{"formula": "Y4Ag3Al", "sg": "P4/mmm", "xc": "r²SCAN", "(1/ρ)(dρ/dT) at 300 K [% per K]": 0.35, "77 K resistivity [micro-ohm cm]": 8.6, "8 nm wire resistivity at 300 K along the best of three axes [micro-ohm cm]": 49, "current-weighted MFP at 300 K [nm]": 4.3, "Drude relaxation time at 300 K [fs]": 8.5, "electronic thermal conductivity κe at 300 K estimated using the Wiedemann-Franz law [W/m·K]": 18}
{"formula": "CrB-type ThPt", "xc": "PBEsol + SOC", "(1/ρ)(dρ/dT) at 300 K [% per K]": 0.34, "77 K resistivity [micro-ohm cm]": 4.0, "8 nm wire resistivity at 300 K along the best of three axes [micro-ohm cm]": 28, "current-weighted MFP at 300 K [nm]": 8.0, "Drude relaxation time at 300 K [fs]": 13, "electronic thermal conductivity κe at 300 K estimated using the Wiedemann-Franz law [W/m·K]": 40}
{"formula": "L21 Ni2HfGa", "xc": "PBEsol + SOC", "(1/ρ)(dρ/dT) at 300 K [% per K]": 0.34, "77 K resistivity [micro-ohm cm]": 12, "8 nm wire resistivity at 300 K along the best of three axes [micro-ohm cm]": 65, "current-weighted MFP at 300 K [nm]": 2.1, "Drude relaxation time at 300 K [fs]": 4.7, "electronic thermal conductivity κe at 300 K estimated using the Wiedemann-Franz law [W/m·K]": 13}
{"formula": "cubic Sr3Ir4Sn4", "sg": "I-43m, no. 217", "xc": "r²SCAN", "(1/ρ)(dρ/dT) at 300 K [% per K]": 0.35, "77 K resistivity [micro-ohm cm]": 26, "8 nm wire resistivity at 300 K along the best of three axes [micro-ohm cm]": 190, "current-weighted MFP at 300 K [nm]": 4.1, "Drude relaxation time at 300 K [fs]": 8.2, "electronic thermal conductivity κe at 300 K estimated using the Wiedemann-Franz law [W/m·K]": 5.5}
{"formula": "trigonal ZrCu2P2", "sg": "P-3m1, no. 164", "xc": "r²SCAN", "(1/ρ)(dρ/dT) at 300 K [% per K]": 0.39, "77 K resistivity [micro-ohm cm]": 2.7, "8 nm wire resistivity at 300 K along the best of three axes [micro-ohm cm]": 47, "current-weighted MFP at 300 K [nm]": 20, "Drude relaxation time at 300 K [fs]": 30, "electronic thermal conductivity κe at 300 K estimated using the Wiedemann-Franz law [W/m·K]": 33}
{"formula": "cubic MgTi3N", "sg": "Pm-3m, no. 221", "xc": "r²SCAN", "(1/ρ)(dρ/dT) at 300 K [% per K]": 0.40, "77 K resistivity [micro-ohm cm]": 4.1, "8 nm wire resistivity at 300 K along the best of three axes [micro-ohm cm]": 59, "current-weighted MFP at 300 K [nm]": 4.0, "Drude relaxation time at 300 K [fs]": 12, "electronic thermal conductivity κe at 300 K estimated using the Wiedemann-Franz law [W/m·K]": 19}
{"formula": "cubic SrBi3", "sg": "Pm-3m, no. 221", "xc": "PBEsol + SOC", "(1/ρ)(dρ/dT) at 300 K [% per K]": 0.34, "77 K resistivity [micro-ohm cm]": 11, "8 nm wire resistivity at 300 K along the best of three axes [micro-ohm cm]": 64, "current-weighted MFP at 300 K [nm]": 3.7, "Drude relaxation time at 300 K [fs]": 3.9, "electronic thermal conductivity κe at 300 K estimated using the Wiedemann-Franz law [W/m·K]": 15}
{"formula": "orthorhombic rhodium monoarsenide", "sg": "Pnma, no. 62", "xc": "r²SCAN", "(1/ρ)(dρ/dT) at 300 K [% per K]": 0.36, "77 K resistivity [micro-ohm cm]": 9.1, "8 nm wire resistivity at 300 K along the best of three axes [micro-ohm cm]": 58, "current-weighted MFP at 300 K [nm]": 4.4, "Drude relaxation time at 300 K [fs]": 9.0, "electronic thermal conductivity κe at 300 K estimated using the Wiedemann-Franz law [W/m·K]": 13}
{"formula": "ScAu2", "sg": "I4/mmm", "xc": "PBEsol + SOC", "(1/ρ)(dρ/dT) at 300 K [% per K]": 0.35, "77 K resistivity [micro-ohm cm]": 2.2, "8 nm wire resistivity at 300 K along the best of three axes [micro-ohm cm]": 23, "current-weighted MFP at 300 K [nm]": 15, "Drude relaxation time at 300 K [fs]": 22, "electronic thermal conductivity κe at 300 K estimated using the Wiedemann-Franz law [W/m·K]": 64}
{"formula": "orthorhombic Rb2Au3", "sg": "Immm, no. 71", "xc": "r²SCAN", "(1/ρ)(dρ/dT) at 300 K [% per K]": 0.34, "77 K resistivity [micro-ohm cm]": 4.3, "8 nm wire resistivity at 300 K along the best of three axes [micro-ohm cm]": 21, "current-weighted MFP at 300 K [nm]": 16, "Drude relaxation time at 300 K [fs]": 17, "electronic thermal conductivity κe at 300 K estimated using the Wiedemann-Franz law [W/m·K]": 40}
{"formula": "orthorhombic tungsten diphosphide", "sg": "Cmc2_1, no. 36", "xc": "r²SCAN", "(1/ρ)(dρ/dT) at 300 K [% per K]": 0.42, "77 K resistivity [micro-ohm cm]": 3.0, "8 nm wire resistivity at 300 K along the best of three axes [micro-ohm cm]": 60, "current-weighted MFP at 300 K [nm]": 17, "Drude relaxation time at 300 K [fs]": 26, "electronic thermal conductivity κe at 300 K estimated using the Wiedemann-Franz law [W/m·K]": 22}
{"formula": "CaGaSn", "sg": "P63/mmc", "xc": "r²SCAN", "(1/ρ)(dρ/dT) at 300 K [% per K]": 0.35, "77 K resistivity [micro-ohm cm]": 8.3, "8 nm wire resistivity at 300 K along the best of three axes [micro-ohm cm]": 100, "current-weighted MFP at 300 K [nm]": 24, "Drude relaxation time at 300 K [fs]": 39, "electronic thermal conductivity κe at 300 K estimated using the Wiedemann-Franz law [W/m·K]": 16}
{"formula": "C15 CaPt2", "xc": "PBEsol + SOC", "(1/ρ)(dρ/dT) at 300 K [% per K]": 0.35, "77 K resistivity [micro-ohm cm]": 6.2, "8 nm wire resistivity at 300 K along the best of three axes [micro-ohm cm]": 50, "current-weighted MFP at 300 K [nm]": 4.8, "Drude relaxation time at 300 K [fs]": 8.8, "electronic thermal conductivity κe at 300 K estimated using the Wiedemann-Franz law [W/m·K]": 23}
{"formula": "LaCoNiAs2", "sg": "P4/nmm", "xc": "r²SCAN", "(1/ρ)(dρ/dT) at 300 K [% per K]": 0.35, "77 K resistivity [micro-ohm cm]": 6.8, "8 nm wire resistivity at 300 K along the best of three axes [micro-ohm cm]": 41, "current-weighted MFP at 300 K [nm]": 4.8, "Drude relaxation time at 300 K [fs]": 8.9, "electronic thermal conductivity κe at 300 K estimated using the Wiedemann-Franz law [W/m·K]": 20}
{"formula": "tetragonal SrMgIr2Si", "sg": "P4/nmm, no. 129", "xc": "PBEsol + SOC", "(1/ρ)(dρ/dT) at 300 K [% per K]": 0.37, "77 K resistivity [micro-ohm cm]": 2.9, "8 nm wire resistivity at 300 K along the best of three axes [micro-ohm cm]": 24, "current-weighted MFP at 300 K [nm]": 16, "Drude relaxation time at 300 K [fs]": 28, "electronic thermal conductivity κe at 300 K estimated using the Wiedemann-Franz law [W/m·K]": 40}
{"formula": "rhombohedral V3C2", "sg": "R-3c, no. 167", "xc": "r²SCAN", "(1/ρ)(dρ/dT) at 300 K [% per K]": 0.43, "77 K resistivity [micro-ohm cm]": 4.6, "8 nm wire resistivity at 300 K along the best of three axes [micro-ohm cm]": 36, "current-weighted MFP at 300 K [nm]": 2.2, "Drude relaxation time at 300 K [fs]": 6.7, "electronic thermal conductivity κe at 300 K estimated using the Wiedemann-Franz law [W/m·K]": 14}
{"formula": "orthorhombic ScGa2", "sg": "Imma, no. 74", "xc": "r²SCAN", "(1/ρ)(dρ/dT) at 300 K [% per K]": 0.37, "77 K resistivity [micro-ohm cm]": 3.9, "8 nm wire resistivity at 300 K along the best of three axes [micro-ohm cm]": 29, "current-weighted MFP at 300 K [nm]": 5.6, "Drude relaxation time at 300 K [fs]": 9.8, "electronic thermal conductivity κe at 300 K estimated using the Wiedemann-Franz law [W/m·K]": 28}
{"formula": "L21 Au2HfIn", "xc": "PBEsol + SOC", "(1/ρ)(dρ/dT) at 300 K [% per K]": 0.34, "77 K resistivity [micro-ohm cm]": 5.0, "8 nm wire resistivity at 300 K along the best of three axes [micro-ohm cm]": 35, "current-weighted MFP at 300 K [nm]": 6.6, "Drude relaxation time at 300 K [fs]": 7.3, "electronic thermal conductivity κe at 300 K estimated using the Wiedemann-Franz law [W/m·K]": 34}
{"formula": "hexagonal Ho2RhSi3", "sg": "P6_3/mmc, no. 194", "xc": "r²SCAN", "(1/ρ)(dρ/dT) at 300 K [% per K]": 0.38, "77 K resistivity [micro-ohm cm]": 4.6, "8 nm wire resistivity at 300 K along the best of three axes [micro-ohm cm]": 60, "current-weighted MFP at 300 K [nm]": 11, "Drude relaxation time at 300 K [fs]": 18, "electronic thermal conductivity κe at 300 K estimated using the Wiedemann-Franz law [W/m·K]": 22}
{"formula": "orthorhombic Ti2Ge3Si", "sg": "Pmma, no. 51", "xc": "r²SCAN", "(1/ρ)(dρ/dT) at 300 K [% per K]": 0.40, "77 K resistivity [micro-ohm cm]": 2.2, "8 nm wire resistivity at 300 K along the best of three axes [micro-ohm cm]": 36, "current-weighted MFP at 300 K [nm]": 12, "Drude relaxation time at 300 K [fs]": 24, "electronic thermal conductivity κe at 300 K estimated using the Wiedemann-Franz law [W/m·K]": 31}
{"formula": "cubic Ta3Al2C", "sg": "P4_132, no. 213", "xc": "r²SCAN", "(1/ρ)(dρ/dT) at 300 K [% per K]": 0.38, "77 K resistivity [micro-ohm cm]": 10, "8 nm wire resistivity at 300 K along the best of three axes [micro-ohm cm]": 120, "current-weighted MFP at 300 K [nm]": 5.6, "Drude relaxation time at 300 K [fs]": 14, "electronic thermal conductivity κe at 300 K estimated using the Wiedemann-Franz law [W/m·K]": 10}
{"formula": "tetragonal BaPdPtSb2", "sg": "I4/mmm, no. 139", "xc": "PBEsol + SOC", "(1/ρ)(dρ/dT) at 300 K [% per K]": 0.35, "77 K resistivity [micro-ohm cm]": 11, "8 nm wire resistivity at 300 K along the best of three axes [micro-ohm cm]": 65, "current-weighted MFP at 300 K [nm]": 7.4, "Drude relaxation time at 300 K [fs]": 9.6, "electronic thermal conductivity κe at 300 K estimated using the Wiedemann-Franz law [W/m·K]": 14}
{"formula": "orthorhombic DyPtSi", "sg": "Pnma, no. 62", "xc": "r²SCAN", "(1/ρ)(dρ/dT) at 300 K [% per K]": 0.36, "77 K resistivity [micro-ohm cm]": 6.3, "8 nm wire resistivity at 300 K along the best of three axes [micro-ohm cm]": 34, "current-weighted MFP at 300 K [nm]": 5.8, "Drude relaxation time at 300 K [fs]": 8.2, "electronic thermal conductivity κe at 300 K estimated using the Wiedemann-Franz law [W/m·K]": 21}
{"formula": "hexagonal TmPdIn", "sg": "P-62m, no. 189", "xc": "r²SCAN", "(1/ρ)(dρ/dT) at 300 K [% per K]": 0.34, "77 K resistivity [micro-ohm cm]": 9.4, "8 nm wire resistivity at 300 K along the best of three axes [micro-ohm cm]": 31, "current-weighted MFP at 300 K [nm]": 4.7, "Drude relaxation time at 300 K [fs]": 6.9, "electronic thermal conductivity κe at 300 K estimated using the Wiedemann-Franz law [W/m·K]": 16}
{"formula": "hexagonal Ti3GeN2", "sg": "P6_3/mmc, no. 194", "xc": "r²SCAN", "(1/ρ)(dρ/dT) at 300 K [% per K]": 0.44, "77 K resistivity [micro-ohm cm]": 3.5, "8 nm wire resistivity at 300 K along the best of three axes [micro-ohm cm]": 56, "current-weighted MFP at 300 K [nm]": 3.8, "Drude relaxation time at 300 K [fs]": 8.7, "electronic thermal conductivity κe at 300 K estimated using the Wiedemann-Franz law [W/m·K]": 17}
{"formula": "cubic Re3As7", "sg": "Im-3m, no. 229", "xc": "r²SCAN", "(1/ρ)(dρ/dT) at 300 K [% per K]": 0.36, "77 K resistivity [micro-ohm cm]": 72, "8 nm wire resistivity at 300 K along the best of three axes [micro-ohm cm]": 480, "current-weighted MFP at 300 K [nm]": 0.96, "Drude relaxation time at 300 K [fs]": 3.9, "electronic thermal conductivity κe at 300 K estimated using the Wiedemann-Franz law [W/m·K]": 1.7}
{"formula": "LiYCu2P2", "sg": "P-3m1", "xc": "r²SCAN", "(1/ρ)(dρ/dT) at 300 K [% per K]": 0.37, "77 K resistivity [micro-ohm cm]": 6.0, "8 nm wire resistivity at 300 K along the best of three axes [micro-ohm cm]": 160, "current-weighted MFP at 300 K [nm]": 25, "Drude relaxation time at 300 K [fs]": 37, "electronic thermal conductivity κe at 300 K estimated using the Wiedemann-Franz law [W/m·K]": 18}
{"formula": "In3Se4", "sg": "R-3m", "xc": "r²SCAN", "(1/ρ)(dρ/dT) at 300 K [% per K]": 0.34, "77 K resistivity [micro-ohm cm]": 23, "8 nm wire resistivity at 300 K along the best of three axes [micro-ohm cm]": 94, "current-weighted MFP at 300 K [nm]": 5.1, "Drude relaxation time at 300 K [fs]": 4.5, "electronic thermal conductivity κe at 300 K estimated using the Wiedemann-Franz law [W/m·K]": 7.4}
{"formula": "tetragonal ScAu4", "sg": "I4/m, no. 87", "xc": "r²SCAN", "(1/ρ)(dρ/dT) at 300 K [% per K]": 0.35, "77 K resistivity [micro-ohm cm]": 2.2, "8 nm wire resistivity at 300 K along the best of three axes [micro-ohm cm]": 27, "current-weighted MFP at 300 K [nm]": 16, "Drude relaxation time at 300 K [fs]": 19, "electronic thermal conductivity κe at 300 K estimated using the Wiedemann-Franz law [W/m·K]": 66}
{"formula": "hexagonal V2GaC", "sg": "P6_3/mmc, no. 194", "xc": "r²SCAN", "(1/ρ)(dρ/dT) at 300 K [% per K]": 0.44, "77 K resistivity [micro-ohm cm]": 1.7, "8 nm wire resistivity at 300 K along the best of three axes [micro-ohm cm]": 27, "current-weighted MFP at 300 K [nm]": 5.8, "Drude relaxation time at 300 K [fs]": 14, "electronic thermal conductivity κe at 300 K estimated using the Wiedemann-Franz law [W/m·K]": 34}
{"formula": "hexagonal MgIr2", "sg": "P6_3/mmc, no. 194", "xc": "r²SCAN", "(1/ρ)(dρ/dT) at 300 K [% per K]": 0.35, "77 K resistivity [micro-ohm cm]": 7.1, "8 nm wire resistivity at 300 K along the best of three axes [micro-ohm cm]": 46, "current-weighted MFP at 300 K [nm]": 3.5, "Drude relaxation time at 300 K [fs]": 6.4, "electronic thermal conductivity κe at 300 K estimated using the Wiedemann-Franz law [W/m·K]": 20}
{"formula": "CaNi2Si", "sg": "P63/mmc", "xc": "r²SCAN", "(1/ρ)(dρ/dT) at 300 K [% per K]": 0.37, "77 K resistivity [micro-ohm cm]": 1.6, "8 nm wire resistivity at 300 K along the best of three axes [micro-ohm cm]": 15, "current-weighted MFP at 300 K [nm]": 9.1, "Drude relaxation time at 300 K [fs]": 13, "electronic thermal conductivity κe at 300 K estimated using the Wiedemann-Franz law [W/m·K]": 62}